Simulation summary

formula & symmetry & functional & result \\
\hline
YAgSnS₃ & Pnma, orthorhombic & r²SCAN & electrons per atom (filled shells, S 3p) 4.8; band centre from the valence band top (filled shells, S 3p) -2.64 eV \\
Cs₂OsO₂Br₄ & I4/mmm, tetragonal & r²SCAN+rVV10 & electrons per atom (filled shells, Cs 5p) 6.0; band centre from the valence band top (filled shells, Cs 5p) -6.95 eV; electrons per atom (filled shells, Os 5d) 5.6; band centre from the valence band top (filled shells, Os 5d) -4.10 eV; electrons per atom (filled shells, O 2p) 4.6; band centre from the valence band top (filled shells, O 2p) -3.35 eV \\
C₂₃H₂₇N₃O₃S & P1, triclinic & r²SCAN+rVV10 & electrons per atom (filled shells, N 2p) 3.2; band centre from the valence band top (filled shells, N 2p) -5.70 eV; electrons per atom (filled shells, S 3p) 1.5; band centre from the valence band top (filled shells, S 3p) -7.35 eV \\
CaIrPtGa₂ & P4/nmm, tetragonal & r²SCAN & electrons per atom (filled shells, Ga 4p) 2.3; band centre from the Fermi level (filled shells, Ga 4p) -3.49 eV \\
Li₂CeMoF₈ & P-1, triclinic & r²SCAN+U & electrons per atom (filled shells, Ce 5d) 0.9; band centre from the valence band top (filled shells, Ce 5d) -6.04 eV; electrons per atom (filled shells, Ce 4f) 1.2; band centre from the valence band top (filled shells, Ce 4f) -0.32 eV; electrons per atom (filled shells, Mo 4d) 3.8; band centre from the valence band top (filled shells, Mo 4d) -3.67 eV \\
ZnCoP₂O₇ & P2₁/c, monoclinic & r²SCAN+U & electrons per atom (filled shells, Zn 3d) 10; band centre from the valence band top (filled shells, Zn 3d) -4.46 eV; electrons per atom (filled shells, Co 3d) 7.2; band centre from the valence band top (filled shells, Co 3d) -2.31 eV; electrons per atom (filled shells, P 3p) 1.1; band centre from the valence band top (filled shells, P 3p) -6.12 eV \\
V2FeCo2 & Cmc21 & r²SCAN & electrons per atom (filled shells, V 3d) 4.0; band centre from the Fermi level (filled shells, V 3d) -2.21 eV; electrons per atom (filled shells, Fe 3d) 6.8; band centre from the Fermi level (filled shells, Fe 3d) -2.57 eV; electrons per atom (filled shells, Co 3d) 7.8; band centre from the Fermi level (filled shells, Co 3d) -2.69 eV \\
NiPd₄Cu₅ & P4/mmm, tetragonal & r²SCAN & electrons per atom (filled shells, Ni 3d) 8.9; band centre from the Fermi level (filled shells, Ni 3d) -1.79 eV; electrons per atom (filled shells, Pd 4d) 9.5; band centre from the Fermi level (filled shells, Pd 4d) -2.53 eV; electrons per atom (filled shells, Cu 3d) 9.8; band centre from the Fermi level (filled shells, Cu 3d) -2.22 eV \\
RhIr₂Ga₈ & C2/m, monoclinic & r²SCAN & electrons per atom (filled shells, Rh 4d) 8.4; band centre from the Fermi level (filled shells, Rh 4d) -2.94 eV; electrons per atom (filled shells, Ir 5d) 8.0; band centre from the Fermi level (filled shells, Ir 5d) -3.37 eV; electrons per atom (filled shells, Ga 4s) 1.1; band centre from the Fermi level (filled shells, Ga 4s) -6.69 eV \\
AuSn₄Sb & Cmcm, orthorhombic & r²SCAN & electrons per atom (filled shells, Sb 5s) 1.8; band centre from the Fermi level (filled shells, Sb 5s) -9.00 eV; electrons per atom (filled shells, Sb 5p) 3.2; band centre from the Fermi level (filled shells, Sb 5p) -2.88 eV \\
Hg₃Ga₂I₂ & P2/m, monoclinic & r²SCAN+rVV10 & electrons per atom (filled shells, Hg 5d) 9.9; band centre from the Fermi level (filled shells, Hg 5d) -7.30 eV; electrons per atom (filled shells, Ga 4s) 1.7; band centre from the Fermi level (filled shells, Ga 4s) -5.81 eV; electrons per atom (filled shells, Ga 4p) 2.0; electrons per atom (filled shells, I 5p) 5.2 \\
anti-Ruddlesden-Popper Sr₄P₂O & I4/mmm, tetragonal & r²SCAN+rVV10 & electrons per atom (filled shells, P 3p) 4.9; band centre from the valence band top (filled shells, P 3p) -0.94 eV; electrons per atom (filled shells, O 2p) 5.4; band centre from the valence band top (filled shells, O 2p) -3.08 eV \\
Zr₅CrSb₂ & I4/mcm, tetragonal & r²SCAN & electrons per atom (filled shells, Sb 5p) 3.7; band centre from the Fermi level (filled shells, Sb 5p) -3.62 eV \\
Mo3Rh5 & Cmmm & r²SCAN & electrons per atom (filled shells, Mo 4d) 5.1; band centre from the Fermi level (filled shells, Mo 4d) -3.03 eV; electrons per atom (filled shells, Rh 4d) 8.2; band centre from the Fermi level (filled shells, Rh 4d) -3.26 eV \\
Nb₃V₂Ge₃ & P6₃/mcm, hexagonal & r²SCAN & electrons per atom (filled shells, Nb 4d) 4.3; band centre from the Fermi level (filled shells, Nb 4d) -2.28 eV; electrons per atom (filled shells, V 3d) 4.0; band centre from the Fermi level (filled shells, V 3d) -1.89 eV; electrons per atom (filled shells, Ge 4s) 1.3; band centre from the Fermi level (filled shells, Ge 4s) -9.65 eV \\
KHg2(SO3)Cl3 & Cmc21 & r²SCAN+rVV10 & electrons per atom (filled shells, K 3p) 6.0; band centre from the valence band top (filled shells, K 3p) -11.15 eV; electrons per atom (filled shells, Hg 5d) 9.9; band centre from the valence band top (filled shells, Hg 5d) -5.45 eV; electrons per atom (filled shells, S 3p) 1.9; band centre from the valence band top (filled shells, S 3p) -6.27 eV \\
C₆H₇N₂NaO₆ & P-1, triclinic & r²SCAN+rVV10 & electrons per atom (filled shells, C 2p) 2.3; band centre from the valence band top (filled shells, C 2p) -5.37 eV; electrons per atom (filled shells, O 2p) 4.8; band centre from the valence band top (filled shells, O 2p) -3.23 eV; electrons per atom (filled shells, N 2p) 3.4; band centre from the valence band top (filled shells, N 2p) -3.69 eV \\
C₄H₅N₃S & P-1, triclinic & r²SCAN+rVV10 & electrons per atom (filled shells, S 3p) 4.0; band centre from the valence band top (filled shells, S 3p) -2.56 eV \\
Lu₂Fe₃Si₅ & P4/mnc, tetragonal & r²SCAN & electrons per atom (filled shells, Si 3p) 2.8; band centre from the Fermi level (filled shells, Si 3p) -4.22 eV \\
Ba₃BiTe₂O₉ & P-3m1, trigonal & r²SCAN & electrons per atom (filled shells, Ba 5p) 5.9; band centre from the Fermi level (filled shells, Ba 5p) -13.74 eV; electrons per atom (filled shells, Bi 6s) 1.7; band centre from the Fermi level (filled shells, Bi 6s) -9.64 eV; electrons per atom (filled shells, Bi 6p) 1.3; band centre from the Fermi level (filled shells, Bi 6p) -5.92 eV \\
YMg₁₄Hf & Amm2, orthorhombic & r²SCAN & electrons per atom (filled shells, Y 4d) 2.9; band centre from the Fermi level (filled shells, Y 4d) -1.35 eV; electrons per atom (filled shells, Hf 5d) 3.7; band centre from the Fermi level (filled shells, Hf 5d) -1.16 eV \\
MnAlGe & Cm & r²SCAN & electrons per atom (filled shells, Mn 3d) 5.9; band centre from the Fermi level (filled shells, Mn 3d) -2.51 eV; electrons per atom (filled shells, Al 3p) 2.2; band centre from the Fermi level (filled shells, Al 3p) -4.84 eV; electrons per atom (filled shells, Ge 4s) 1.4; band centre from the Fermi level (filled shells, Ge 4s) -8.90 eV \\
Pr2Pt3Si5 & Ibam & r²SCAN & electrons per atom (filled shells, Pr 5d) 2.4; band centre from the Fermi level (filled shells, Pr 5d) -3.24 eV; electrons per atom (filled shells, Pt 5d) 8.9; band centre from the Fermi level (filled shells, Pt 5d) -4.78 eV; electrons per atom (filled shells, Si 3p) 2.8; band centre from the Fermi level (filled shells, Si 3p) -4.37 eV \\
cubic BaFeO₃ & - & r²SCAN+U & electrons per atom (filled shells, Ba 5p) 5.9; band centre from the Fermi level (filled shells, Ba 5p) -9.90 eV; electrons per atom (filled shells, Fe 3d) 5.7; band centre from the Fermi level (filled shells, Fe 3d) -5.88 eV; electrons per atom (filled shells, O 2p) 5.1; band centre from the Fermi level (filled shells, O 2p) -2.13 eV \\
ordered NiSb₁.₅As₀.₅ & Pm, monoclinic & r²SCAN & electrons per atom (filled shells, As 4s) 1.8; band centre from the Fermi level (filled shells, As 4s) -11.07 eV; electrons per atom (filled shells, As 4p) 3.6; band centre from the Fermi level (filled shells, As 4p) -3.44 eV \\
BaMgGa₂Al₂ & P-3m1, trigonal & r²SCAN & electrons per atom (filled shells, Ba 5p) 5.9; band centre from the Fermi level (filled shells, Ba 5p) -13.62 eV; electrons per atom (filled shells, Ga 4s) 1.2; band centre from the Fermi level (filled shells, Ga 4s) -6.29 eV; electrons per atom (filled shells, Ga 4p) 2.7; band centre from the Fermi level (filled shells, Ga 4p) -2.73 eV \\
ZrTi₂ & Cmcm, orthorhombic & r²SCAN & electrons per atom (filled shells, Zr 4d) 3.3; band centre from the Fermi level (filled shells, Zr 4d) -1.62 eV; electrons per atom (filled shells, Ti 3d) 2.9; band centre from the Fermi level (filled shells, Ti 3d) -1.35 eV \\
FeNi₂GaN & P4/mmm, tetragonal & r²SCAN & electrons per atom (filled shells, Ga 4p) 2.5; band centre from the Fermi level (filled shells, Ga 4p) -4.09 eV; electrons per atom (filled shells, N 2p) 4.3; band centre from the Fermi level (filled shells, N 2p) -6.99 eV \\
Rb₃BiCd₂O₆ & C2/m, monoclinic & r²SCAN & electrons per atom (filled shells, Cd 4d) 10; band centre from the valence band top (filled shells, Cd 4d) -6.27 eV; electrons per atom (filled shells, O 2p) 5.2; band centre from the valence band top (filled shells, O 2p) -1.57 eV \\
BiFe₂PaO₈ & I-4m2, tetragonal & r²SCAN+U & electrons per atom (filled shells, Bi 6s) 1.2; band centre from the Fermi level (filled shells, Bi 6s) -9.34 eV; electrons per atom (filled shells, Bi 6p) 1.1; band centre from the Fermi level (filled shells, Bi 6p) -4.70 eV; electrons per atom (filled shells, Fe 3d) 5.7; band centre from the Fermi level (filled shells, Fe 3d) -5.42 eV \\
Ba₄GaNb₃O₁₂ & Im-3m, cubic & r²SCAN & electrons per atom (filled shells, Ba 5p) 5.9; band centre from the Fermi level (filled shells, Ba 5p) -13.50 eV; electrons per atom (filled shells, Ga 4s) 0.5; band centre from the Fermi level (filled shells, Ga 4s) -8.84 eV; electrons per atom (filled shells, Ga 4p) 0.7; band centre from the Fermi level (filled shells, Ga 4p) -6.57 eV \\
Tl2Pb2Ge2O7 & P-3m1 & r²SCAN & electrons per atom (filled shells, Pb 6p) 1.2; band centre from the valence band top (filled shells, Pb 6p) -2.51 eV; electrons per atom (filled shells, Ge 4s) 0.5; band centre from the valence band top (filled shells, Ge 4s) -7.15 eV; electrons per atom (filled shells, Ge 4p) 1.0; band centre from the valence band top (filled shells, Ge 4p) -4.01 eV \\